Computed values

- polar o-phase (Pca21) ZrO2 (011) film with 8 layers of metal ions and vacuum on both sides, polar c axis, 1 O replaced by 2 Cl apiece on each surface per 38 Å² cell, faces labeled by the as-cut polarization: LDA on r²SCAN+rVV10 geometries (remark: not checked against measurements; the film left that phase as it relaxed, and what it became depends on the search) surface excess energy per unit area, averaged over the top and bottom surfaces and referenced to the crystal and free HCl and H2O at 0 K 0.663 J m⁻², formation energy relative to bulk monoclinic P21/c and gas-phase HCl and H2O at 0 K 235.7 meV per cation, vacuum level difference between the polar faces (positive minus negative) 0.00 eV
- amorphous Al2O3 with 7.2×10¹⁴ OH/cm², reaction C6H6O3P* + H* → C6H6 + HO3P* at a full inhibitor layer of phenylphosphonic acid (bound by PhPO3H2 + OH* → PC6H6O3* + H2O; 3.6 per nm²), 1.11 nm² of surface per supercell: HSE06-D3(BJ)//r²SCAN+rVV10 (remark: r2SCAN+rVV10 missed its lab check on layers' densities and losses; a higher saddle may lie on the way; one patch of a glass that a learned potential made; the slab has a lower form) energy barrier 2.83 eV
- amorphous indium gallium zinc oxide with an atomic ratio of In:Ga:Zn = 10:1:1, O atom (bonded to 3 In; 3.15 Å from the defect) at an O vacancy holding two H (charge +2; as one H on metal and a hydroxyl; the missing O was bonded to 4 In; nearest metals In at 2.1 Å, In at 2.2 Å, In at 2.3 Å, In at 2.3 Å and In at 3.4 Å): LAK on r²SCAN geometries (remark: such values missed their lab check; a learned potential made the glass) nuclear quadrupole coupling constant C_Q of ¹⁷O 3.44 MHz
- amorphous In-Ga-Zn oxide (In:Ga:Zn = 1:1:4), In atom (bonded to 4 O; to 5 O without the defect; 3.71 Å from the defect) at an O vacancy (charge +2; the missing O was bonded to 4 Zn; nearest metals Zn at 2.0 Å, Zn at 2.1 Å, Zn at 2.2 Å, Zn at 2.8 Å and Zn at 3.3 Å): LAK on r²SCAN geometries (remark: such values missed their lab check, which had only other elements; a learned potential made the glass; the sign means little, as η is near 1) QCC C_Q for In-115 222 MHz
- RuSi (Pm-3m), Ru vacancy: RPBE + dilute-defect thermodynamics (remark: the same calculation in r2SCAN missed its lab check on diffusion in compounds) effective formation energy at 300 °C in the stoichiometric crystal 0.66 eV, effective formation energy at 300 °C with 0.2 at.% excess Ru 1.32 eV, effective formation energy at 300 °C with 0.2 at.% excess Si 0.00 eV
- gas-phase reaction SiH2(py) → SiH2 + pyridine, py: pyridine: r²SCAN-D4//PBE0-D3(BJ) (remark: not checked against measurements) bond dissociation enthalpy (BDE) at 298 K 154.3 kJ/mol
- aqueous half-reaction [Ir(NH3)2(H2O)4]⁴⁺ + e⁻ ⇌ [Ir(NH3)2(H2O)4]³⁺: ωB97M-V/C-PCM//B3LYP-D4 with no outer waters and a literature proton hydration energy (remark: the same calculation in ωB97M-V/SMD missed its lab check) E° vs SHE 4.02 V
- conversion of the adsorbed acetylacetonate complex Al(acac)Cl to Al(acac)* and Cl* on NiAl(110) terminated by a mixed aluminum–nickel layer, acac: acetylacetonate: harmonic transition-state theory on r²SCAN+rVV10//rev-vdW-DF2 (remark: the same calculation in rev-vdW-DF2 missed its lab check on barriers) log10 of the forward rate constant in s⁻¹ at 200 °C 6.8, log10 of the forward rate constant in s⁻¹ at 300 °C 7.9, log10 of the forward rate constant in s⁻¹ at 400 °C 8.6, log10 of the reverse rate coefficient in s⁻¹ per surface site at 300 °C, for unit coverages of the reacting species 12.5
- amorphous indium gallium zinc oxide with an atomic ratio of In:Ga:Zn = 2:3:1, Ga atom (bonded to 5 O; 2.63 Å from the defect) at interstitial H (charge -1; as a hydroxyl; nearest metals Ga at 2.5 Å, Ga at 2.6 Å, Ga at 2.6 Å, In at 2.9 Å and In at 2.9 Å): r2SCAN meta-GGA (remark: not checked against measurements; a learned potential made the glass; it may ionize in a larger cell; metals trap two of the electrons, and in HSE06 such forms are almost never as stable as charge +1; without the cell's charged background, about 0.2 eV higher per unit of positive charge; with the core hole its sign may differ) initial-state chemical shift of the Ga 1s binding energy from its mean in the defect-free film 0.36 eV, ΔEB(Ga 1s, initial state) with respect to the same site in the defect-free cell -0.06 eV
- reaction N(CH3)2* → CH3NCH2* + H* on Si-terminated tetragonal MoSi2(112) precovered with 1.6 N(CH3)2 per nm², slab area 1.24 × 10⁻¹⁴ cm² per cell: RPBE//rev-vdW-DF2 (remark: not checked against measurements) ΔE of reaction with adsorbates at infinite separation 0.36 eV
- HgTaS2 (mercury tantalum sulfide) (#166), at the r2SCAN equilibrium geometry: LAK + Boltzmann transport with a constant mean free path (remark: not checked against measurements; without dispersion, so weakly bound layers or chains may lie too far apart; the lattice has imaginary phonons at 295 K in one or more functionals) three-axis average of the transverse orbital MR at a field-mean free path product of 100 T nm 0.54 %, three-axis average of the transverse orbital MR at a field-mean free path product of 1000 T nm 29 %, orbital Δρ∥/ρ0 averaged over three axes at Bℓ = 100 T·nm 0.28 %, orbital Δρ∥/ρ0 averaged over three axes at Bℓ = 1000 T·nm 16 %
- zinc blende AlN with La on 25% of the cation sites, stress-free, one quasi-random Al36La12N48 cell: r2SCAN meta-GGA (remark: not checked against measurements) energy relative to the wurtzite phase -64.4 meV per formula unit
- gas-phase dissociative electron attachment e⁻ + InMe2(dmae) → InMe2 + dmae⁻, dmae: 2-dimethylaminoethoxo: r²SCAN-D4//ωB97X-D3(BJ) (remark: not checked against measurements) minimum energy thermochemically required for the reaction at 0 K 2.14 eV
- amorphous indium gallium zinc oxide with an atomic ratio of In:Ga:Zn = 4:2:3, In atom (bonded to 5 O; 3.82 Å from the defect) at an O vacancy holding one H (charge -1; as H on metal; the missing O was bonded to 2 In and 2 Zn; nearest metals Zn at 1.8 Å, Zn at 1.9 Å, In at 2.1 Å, In at 2.5 Å and Zn at 3.6 Å): LAK on r²SCAN geometries (remark: such values missed their lab check, which had only other elements; a learned potential made the glass; it may ionize in a larger cell; metals trap two of the electrons, and in HSE06 such forms are almost never as stable as charge +1) QCC C_Q for In-115 221 MHz
- nickel monosilicide (#62), Ga interstitial (Ga_i): RPBE on r²SCAN geometries (remark: not checked against measurements; it pushes an atom of Ni off its site) dissolution energy of Ga, referenced to bulk Ga 2.60 eV
- amorphous SiO2 with 4.1 OH per nm², C atom (in C4H8O; bonded to 2 H and 2 C; C-C 1.52 Å) of reacted butanal (inserted into a surface Si-O bond), coverage 0.69 per nm²: HSE06 ΔSCF on r²SCAN+rVV10 geometries (remark: not checked against measurements; one small patch, and a learned potential made the glass; the surface is metastable, as it has a lower form; other products may be lower) core-level C 1s binding-energy shift (relative to C bonded to 2 H and 2 C in gaseous butanal, 1.52 and 1.52 Å from its heavy neighbours) -0.68 eV
- polar orthorhombic (Pca21) HfO2 with Al on 6.25% of the cation sites and compensating vacancies on 1.56% of the O sites, (111) film at -1% biaxial strain, one quasi-random Hf30Al2O63 cell, uniform polarization reversal with oxygen crossing the cation planes, through Pbcm: DFT-LDA (remark: the same calculation in r2SCAN+rVV10 missed its lab check; real films switch at far lower fields) theoretical intrinsic coercivity from the steepest slope of the polarization-reversal path, forward 19.7 MV/cm, homogeneous-switching coercive field from the path's steepest slope, backward 16.9 MV/cm
- a-Si:H with C_H = 10 at.% (simulation cell: H12Si108), reaction Si-H + HF → Si-F + H2 of one molecule with one Si-H bond, at one 1.5 Å bond picked for a low product, with the attacked Si bonded to 1 H and 3 Si, and the leaving H to 1 Si: transition-state theory on r²SCAN+rVV10 (remark: not checked against measurements; a learned potential made the glass; may be several orders of magnitude too high; no tunnelling or back reaction) lg k at 25 °C (rate constant k in s⁻¹, reactant molecule already beside the bond) -10.7
- dissociative electron capture by gaseous Mo(CO)2(PF3) to form the Mo(CO)(PF3)⁻ anion and neutral CO: ωB97M-V//ωB97X-D3(BJ) (remark: not checked against measurements) minimum energy thermochemically required for the reaction at 0 K 1.09 eV
- hydrogen transfer from adsorbed (CH3)2NNH2 to the N-terminated ε-TaN(10-11) surface to form adsorbed CH3N(CH3)NH: r²SCAN+rVV10//rev-vdW-DF2 (remark: the same calculation in rev-vdW-DF2 missed its lab check) forward activation barrier from the adsorbed reactant 0.43 eV, TS energy vs. gas-phase reactant -1.87 eV
- bixbyite indium oxide, C on the O site (C_O), charge state -1, 1 unpaired electron, free-carrier scattering neglected, defect concentration 1 × 10²⁰ cm⁻³: r²SCAN + T-matrix and Boltzmann transport (remark: this method missed its lab check on dopants that give free carriers; the defect's scattering is probably a little low; leaves out scattering by the defect's spin or reorientation; the change in the bonds probably reaches beyond the atoms calculated) phononic thermal conductivity kph at 200 K 19.6 W/(m·K), phononic thermal conductivity kph at 400 K 8.96 W/(m·K), phononic thermal conductivity kph at 600 K 6.05 W/(m·K)
- MnP-structured PtSi(010) on both sides of 3 O atoms per square nanometre, bottom-up layer sequence, 0° between close-packed rows: PBEsol + Landauer transport (remark: the same calculation in r2SCAN missed its lab check on sharp joins of pure metals; an idealized interface; a lower structure may exist) RA product 2.33 fΩ m², 1 − T̄ (T̄ = mean electron transmission probability) 50.1 %, area-normalised Landauer conductance, G/A 0.2153 ×10¹⁵ S/m²
- the reaction Ru(acac)2(CO)2(g) + 3 O2(g) → Ru(s) + 12 CO(g) + 7 H2(g), acac: acetylacetonate: ωB97M(2) with measured sublimation enthalpies (remark: the same calculation in ωB97M-V missed its lab check) ΔH(298 K) of reaction -1.67 eV
- disilicon dinitride oxide (#36), defect pair of F on the O site and a vacancy on the N sublattice (F_O–V_N), q = +1, S = 1/2, approximately C1 symmetry: HSE06 hybrid DFT (remark: this charge is never the stable one) integrated spin density summed over all F sites 0.02 electrons, integrated spin density summed over all N sites 0.19 electrons, integrated spin density summed over all O sites 0.08 electrons, integrated spin density summed over all Si sites 0.71 electrons
- Bi-doped 4H-SiC (P6₃mc, 1.3×10²¹ cm⁻³, 2.78% of C sites substituted), periodic supercell, dopant charge state q = 0, h site next to 4 Si, undoped r2SCAN cell parameters, site point group 3m, SOC not included: r2SCAN meta-GGA (remark: the same calculation in HSE06 missed its lab check; another form is close in energy, and other methods may prefer it) optical effective mass for the same electron doping modeled by a rigid Fermi-level shift in the undoped host 0.443 m₀, unscreened ħω_p (undoped host, rigid bands, same electron concentration) 2.04 eV
- gas-phase reaction Al(N(CH3)2)(C2H5)2 → Al(N(CH3)2)(C2H5)(CH2) + CH3: RPBE//PBE0-D3(BJ) (remark: not checked against measurements) reaction enthalpy ΔrH at T = 298 K 304.1 kJ/mol
- amorphous Si40O70 cell representing SiOₓ at x = 1.75, one Ar atom: transition-state theory on r²SCAN on r²SCAN+rVV10 geometries (remark: not checked against measurements; the glass is a bond-switching model; may hold only below about 10^5 Pa; uncertain by an order of magnitude or more; a real film may be far more permeable) log10 P (P in mol m⁻¹ s⁻¹ Pa⁻¹, dilute gas, 25 °C, median of 5 cells) -37.9
- wurtzite aluminum nitride, defect pair of C on the N site and the H interstitial (C_N–H_i), q = +1, S = 1/2, approximate Cs symmetry: r²SCAN on HSE06 geometries integrated spin density summed over all Al sites 0.07 electrons, integrated spin density summed over all C sites 0.53 electrons, integrated spin density summed over all H sites 0.05 electrons, integrated spin density summed over all N sites 0.34 electrons
- isolated neutral Zn–Pt atom pair, head-on approach along the lowest potential curve found, at the stated c.m. energy: scalar-relativistic ωB97M-V (remark: not checked against measurements) r_min(E = 300 eV) 0.888 Å, r_min(E = 1000 eV) 0.663 Å, r_min(E = 3000 eV) 0.4898 Å
- AsH3 adsorbed on hydroxylated rutile SnO2(110), with 4.7 terminal OH and 4.7 bridging OH per nm², coverage 0.78 per nm², intact: r²SCAN+rVV10 Q_Bader(adsorbate), net 0.03 e, adsorption-induced vacuum level shift -0.06 eV
- β-silicon nitride (#176), As interstitial (As_i), net charge: +2, unpaired electrons: 1: HSE06 hybrid DFT (remark: rough, as an atom is too loosely held to be harmonic) As self-force constant along the softest principal axis 1.9 eV/Å², intermediate principal value of the onsite force-constant tensor Φii of the arsenic atom 7.0 eV/Å², on-site force constant of As along the stiffest direction 7.0 eV/Å²
- the reaction Al(CH2CHCH2)(C2H5)2* → Al(C2H5)2* + CH2CHCH2* on Al/Co-terminated CoAl(110): optB88-vdW//rev-vdW-DF2 (remark: the same calculation in rev-vdW-DF2 missed its lab check; the saddle has no imaginary mode on a rigid slab) TS energy vs. gas-phase reactant -2.56 eV